r²SCAN gives NbFe<sub>8</sub>Al<sub>3</sub> (P3m1) a ρλ product along the least favorable axis of 21.8 ×10⁻¹⁶ Ω m² and a current spin polarization of 26 %. r²SCAN predicts that ScZrAs<sub>2</sub> (I4<sub>1</sub>/amd) has an unscreened Drude plasma energy of 4.57 eV, a minimum unscreened plasma energy over polarizations of 3.61 eV, an energy of the lowest plasmon mode of 18.00 eV, a solar-weighted absorptance of an optically thick sample of 54 %, a daylight transmission at 10 nm thickness of 38 % and a spectral width of the indefinite-permittivity range of 0.00 eV. r²SCAN gives orthorhombic BiAl2SbO8 (Cmmm, #65) a m<sub>e</sub>* of 0.26 m0. r²SCAN+U predicts that Ba<sub>3</sub>MgNp<sub>2</sub>O<sub>9</sub> (C2) has a convex hull distance ΔE<sub>hull</sub> of 37 meV/atom and a ρ<sub>calc</sub> of 7.53 g/cm3.